DFT results

Tris(acetylacetonato)iridium adsorbed on a full inhibitor layer of (dimethylamino)trimethylsilane (bound by SiMe3(NMe2) + H* → SiC3H9* + C2H7N; 2.8 per nm²), less one molecule per cell, on amorphous SiO₂ with 4.1×10¹⁴ OH/cm² (1.45 nm² cell, gas at 10 Pa) was studied in transition-state theory on HSE06-D3(BJ)//r²SCAN+rVV10 (remark: not checked against measurements; one patch of a glass that a learned potential made; the slab has a lower form; with estimated vibrations), where its log10 of the equilibrium fractional coverage of the molecular (non-dissociated) precursor state at 250 °C, ignoring its reactions equals -7.3.
MoOCl4 adsorbed on m-ZrO₂(1̄11) hydroxylated with 4.5 bridging OH nm⁻² (1.33 nm² cell, gas at 10 Pa) was studied in transition-state theory on ωB97M-V//r²SCAN+rVV10 (remark: not checked against measurements; includes a rearrangement of the surface), where its log10 of the equilibrium fractional coverage of the molecular (non-dissociated) precursor state at 250 °C, ignoring its reactions equals 0.0.
Within transition-state theory on optB88-vdW//r²SCAN+rVV10, benzaldehyde adsorbed on amorphous HfO2 with 6.7 OH per nm² (1.19 nm² cell, gas at 10 Pa) (remark: not checked against measurements; one patch of a glass that a learned potential made) is found to have a log10 of the equilibrium fractional coverage of the molecular (non-dissociated) precursor state at 250 °C, ignoring its reactions of -1.4.
Within transition-state theory on optB88-vdW//r²SCAN+rVV10, Mo(C6H6)2 adsorbed on β-Si₃N₄(0001) with 6.0 OH/nm² and 6.0 NH/nm² (1.50 nm² cell, gas at 10 Pa) (remark: not checked against measurements; a structure isn't fully relaxed; the slab has a lower form) is found to have a log10 of the equilibrium fractional coverage of the molecular (non-dissociated) precursor state at 250 °C, ignoring its reactions of -6.0.
Tris(dimethylamino)silane adsorbed on a full inhibitor layer of butanethiol (bound by BuSH → C4H9* + S* + ½ H2; 2.7 per nm²) on bare W(110) surface (1.48 nm² cell, gas at 10 Pa) was studied in transition-state theory on r²SCAN+rVV10 (remark: not checked against measurements; with estimated vibrations), where its log10 of the equilibrium fractional coverage of the molecular (non-dissociated) precursor state at 250 °C, ignoring its reactions equals -6.8.
H2 adsorbed on amorphous Al₂O₃ with 7.2 OH/nm², functionalized by O-H* + WCl₅ → O-WCl₄* + HCl (1.11 nm² cell, gas at 10 Pa) was studied in transition-state theory on HSE06-D3(BJ)//r²SCAN+rVV10 (remark: not checked against measurements; one patch of a glass that a learned potential made; the precursor's own reaction is doubtful; the slab has a lower form), where its log10 of the equilibrium fractional coverage of the molecular (non-dissociated) precursor state at 250 °C, ignoring its reactions equals -9.8.
Bis(ethylbenzene)molybdenum adsorbed on a full inhibitor layer of (dimethylamino)trimethylsilane (bound by SiMe3(NMe2) → SiC5H14N* + ½ H2; 2.0 per nm²), less one molecule per cell, on bare Mo(110) surface (1.54 nm² cell, gas at 10 Pa) was studied in transition-state theory on optB88-vdW//r²SCAN+rVV10 (remark: not checked against measurements; a structure isn't fully relaxed; with estimated vibrations), where its log10 of the equilibrium fractional coverage of the molecular (non-dissociated) precursor state at 250 °C, ignoring its reactions equals 0.0.
Within transition-state theory on optB88-vdW//r²SCAN+rVV10, HCOOH adsorbed on bare Ru(0001) surface (1.01 nm² cell, gas at 10 Pa) (remark: not checked against measurements) is found to have a log10 of the equilibrium fractional coverage of the molecular (non-dissociated) precursor state at 250 °C, ignoring its reactions of -4.6.
Dichlorobis(cyclopentadienyl)hafnium adsorbed on amorphous TiO₂ with 4.1×10¹⁴ OH/cm² (1.46 nm² cell, gas at 10 Pa) was studied in transition-state theory on ωB97M-V//r²SCAN+rVV10 (remark: not checked against measurements; one patch of a glass that a learned potential made), where its log10 of the equilibrium fractional coverage of the molecular (non-dissociated) precursor state at 250 °C, ignoring its reactions equals -1.5.
Tricarbonyl(trimethylenemethane)ruthenium adsorbed on a full inhibitor layer of aniline (bound by aniline → C6H6N* + ½ H2; 5.4 per nm²), less one molecule per cell, on bare Cu(111) (1.48 nm² cell, gas at 10 Pa) was studied in transition-state theory on optB88-vdW//r²SCAN+rVV10 (remark: not checked against measurements; with estimated vibrations), where its log10 of the equilibrium fractional coverage of the molecular (non-dissociated) precursor state at 250 °C, ignoring its reactions equals -8.3.
(dimethylamino)trimethylsilane adsorbed on amorphous Ta₂O₅ with 4.7×10¹⁴ OH/cm² (1.27 nm² cell, gas at 10 Pa) was studied in transition-state theory on ωB97M-V//r²SCAN+rVV10 (remark: not checked against measurements; one patch of a glass that a learned potential made; the slab has a lower form), where its log10 of the equilibrium fractional coverage of the molecular (non-dissociated) precursor state at 250 °C, ignoring its reactions equals -2.7.
N,N-dimethylaniline adsorbed on bare TiN(100) (1.16 nm² cell, gas at 10 Pa) was studied in transition-state theory on r²SCAN+rVV10 (remark: not checked against measurements), where its log10 of the equilibrium fractional coverage of the molecular (non-dissociated) precursor state at 250 °C, ignoring its reactions equals -1.3.